Simulation summary

Crystal & Symmetry & Case & Method & Remark & Result \\
\hline
amorphous InGaZnO$_4$ with a low mass density of 5.53 g cm⁻³ & - & Ga atom (bonded to 5 O; 3.76 Å from the defect) at interstitial H (charge -1; as H on metal; nearest metals Zn at 1.6 Å, Zn at 1.7 Å, In at 3.2 Å, In at 3.4 Å and Zn at 3.4 Å) & HSE06 on r2SCAN geometries & such values missed their lab check; a learned potential made the glass; usually not the lowest form at this charge & quadrupole coupling C_Q of ⁷¹Ga -17.0 MHz \\
Si(100)-(2×1), with one H on each dimer atom & - & etch step (*Si)2(*SiH)GeF + HF(g) → (*Si)(*SiH)GeF2 + *SiH (HF breaking the Ge-Si back bond; Ge in place of the reacting Si atom), 1.18 nm² cell & ωB97M-V//r2SCAN+rVV10 & not checked against measurements & adsorption energy before reaction (negative if bound) -0.54 eV; reaction energy (from the separated reactants to the product) -0.04 eV \\
gas-phase reaction AlH2(OEt) → AlH2 + OEt & - & - & a collision-limit estimate on ωB97M(2)//PBE0-D3(BJ) & not checked against measurements & log10 of an upper bound on the high-pressure rate constant in s⁻¹ (200 °C) -35.0; log10 of an upper bound on the high-pressure rate constant in s⁻¹ (300 °C) -25.7; log10 of an upper bound on the high-pressure rate constant in s⁻¹ (400 °C) -19.1 \\
polar orthorhombic (Pca21) HfO2 with Ti on 18.8% of the cation sites & - & stress-free, one quasi-random Hf26Ti6O64 cell, uniform polarization reversal through the tetragonal structure & PBEsol & not checked against measurements; the tetragonal structure is distorted & switching barrier 59.1 meV per formula unit; energy of the reversed state relative to the start, with the dopants left in place -1.6 meV per formula unit; spontaneous polarization (half the charge switched along c) 54.3 μC/cm² \\
gas-phase dissociative electron attachment e⁻ + IMe → C5H7N2⁻ (SMILES [CH2]n1[c-][n+](C)cc1) + H & - & parent molecule: 1,3-dimethylimidazol-2-ylidene & ωB97M-V//ωB97X-D3(BJ) & not checked against measurements & thermochemical threshold energy at 0 K 3.71 eV \\
amorphous InZnO_x (In/Zn = 1/5) & - & Zn atom (bonded to 4 O at 1.95 to 2.07 Å), undefected host, quenched structure no. 1 & HSE06 on r2SCAN geometries & such values missed their lab check; a learned potential made the glass & quadrupole coupling C_Q of ⁶⁷Zn 25.8 MHz \\
bare cobalt(0001) & - & reaction Ru(tmm)(CO)3 → C7H5O3Ru* + H* (by C-H scission; Ru(tmm)(CO)3 = tricarbonyl(trimethylenemethane)ruthenium) at a full inhibitor layer of (dimethylamino)trimethylsilane (bound by SiMe3(NMe2) → SiC5H14N* + ½ H2; 2.0 per nm²), 1.47 nm² of surface per supercell & rev-vdW-DF2//r2SCAN+rVV10 & not checked against measurements; the inhibitors move aside, over an unknown barrier & reaction energy (from the separated reactants to the adsorbed products) -1.74 eV \\
amorphous phase of SiO$_2$ & - & one NO molecule, bottleneck geometry for a single cell: centre to nearest atom of the empty glass 2.04 Å, ring composition 8 Si and 8 O, shortest guest–glass separation N···O 2.47 Å & rev-vdW-DF2 on r2SCAN+rVV10 geometries & not checked against measurements; a learned potential made the glass; the search can miss sites where the gas takes an electron or reacts & barrier to permeation (highest point of the easiest path through the glass, relative to the free gas) 0.77 eV; barrier to diffusion (highest point of the easiest path through the glass, relative to the lowest site) 1.10 eV \\
H–Lu pair (neutral atoms, isolated) & - & lowest state found, impact parameter b = 0, vs. E$_{cm}$ & scalar-relativistic ωB97M-V & not checked against measurements & distance of closest approach (at 1000 eV) 0.2205 Å; distance of closest approach (at 3000 eV) 0.1266 Å \\
B$_4$C$_3$Ni$_4$Y$_3$ & I4/mmm, No. 139 & structure optimized with r2SCAN & LAK & - & mean Fermi velocity 4.21 ×10⁵ m/s \\
gas-phase reaction Hf(N(CH3)2)3Cp + HOSiH2OSiH2OH → Hf(OSiH2OSiH2OH)(N(CH3)2)3 + CpH & - & path: proton relay through the neighboring OH; second reactant: a molecular model of a pair of neighbouring silanols; surface modeled: silica & PBE0-D3(BJ)//ωB97X-D3(BJ) & not checked against measurements; the direct proton transfer may be lower & activation enthalpy at 298 K (from separated reactants, singlet path) 65.6 kJ/mol \\
tetragonal PTO & - & bismuth on the lead site, dopant-favourable growth limit, (Δμ_Bi, Δμ_Pb) = (0, -0.45) eV with respect to the elements & r2SCAN with HSE06 band edges & not checked against measurements & formation energy with Fermi level at valence band top (charge +1) -1.74 eV; formation energy with Fermi level at valence band top (charge 0) 1.22 eV; formation energy with Fermi level in mid gap -0.21 eV \\
amorphous InGaZnO_x (In/Ga/Zn molar ratio 1/3/6) & - & O atom (neighbours Ga at 1.88 Å (which has 4 O), Ga at 1.89 Å (4 O), Ga at 2.30 Å (4 O); 5.26 Å from the defect) at an O vacancy holding one H (charge 0; as H on metal; the missing O was bonded to 1 Ga and 3 Zn; nearest metals Zn at 1.5 Å, Ga at 2.1 Å, Zn at 2.6 Å, Zn at 3.1 Å and Ga at 3.2 Å) & r²SCAN & not checked against measurements; a learned potential made the glass; this form is never the stable one in HSE06 & isotropic ¹⁷O hyperfine coupling -73.0 MHz; principal ¹⁷O hyperfine value (smallest in size) -57.0 MHz; principal ¹⁷O hyperfine value (middle in size) -57.0 MHz; principal ¹⁷O hyperfine value (largest in size) -106 MHz \\
bond scission in a free Ta(CF$_3$)F$_4$ molecule to form TaF$_4$ and CF$_3$ & - & - & r2SCAN-D4//ωB97X-D3(BJ) & not checked against measurements & bond dissociation energy at 0 K 2.67 eV \\
bare C54-TiSi2(001) & - & Ga atom (bonded to 3 C, and to Si and Ti of the surface) of intact adsorbed GaMe3, coverage 0.64 per nm² & r2SCAN ΔSCF on r2SCAN+rVV10 geometries & its lab check passed, but had no case like this; the thin slab distorts; the surface is metastable, as it has a lower form; its calibration, in a metal, may not carry over; at best metastable, as a reacted form is lower & core-level Ga 2p3/2 binding energy (from the Fermi level, calibrated to one measured line) 1116.30 eV \\
a free-standing (011) film of 8 cation layers cut from polar orthorhombic (Pca21) ZrO2 & - & polar axis c, with 2 × (F⁻ added on the positive face and O replaced by F on the negative face) per 38 Å² cell & r2SCAN+rVV10 & not checked against measurements; it may have no barrier to the lower form; only metastable & vacuum level at the polarization's positive face minus that at its negative face 0.30 eV \\